Computed values

Tl9GaTi3O12 (space group P2_1) | r2SCAN | ρ: 7.46 g/cm3 | energy above the convex hull of competing phases: 27 meV/atom | atomization energy per atom: 4.59 eV per atom
Hf15PtGe16 (space group Cm) | r2SCAN | magnetization M: 0.0 Bohr magnetons per atom
LaNiRu (space group Imma) | PBEsol | bulk modulus: 138 GPa
Hf4TlC2Bi3 (space group R-3m) | r2SCAN | modulus of rigidity: 20 GPa | Young's modulus: 55 GPa
Fe2Pt3Al (space group C2/m), (11-2) surface | r2SCAN | vacuum work function: 4.8 eV
In31MoO32 (space group P4mm) | r2SCANh | ρ: 6.01 g/cm3 | energy above the convex hull of competing phases: 29 meV/atom
CuSeO4 (space group Pnma) | r2SCAN+U+rVV10 | largest atomic magnetic moment: 0.75 μB | saturation magnetization: 0.00 T | energy of the lowest non-ferromagnetic order relative to the ferromagnetic state: -7 meV per magnetic atom [expt.: ordered moment = 0.9 μB (for Cu, 7.2 K)]
KTaTe2 (space group P6_3/mmc) | r2SCAN+rVV10 | ρ: 7.17 g/cm3 | energy above the convex hull of competing phases: 89 meV/atom | atomization energy per atom: 4.23 eV per atom